Calculated properties

Within DFT (r2SCAN), Co migration along the Σ5 (310)[001] symmetric tilt grain boundary in fcc Ir (remark: this method missed its lab check) is found to have a segregation energy from its most stable site in bulk Ir (negative if bound) of -0.12 eV.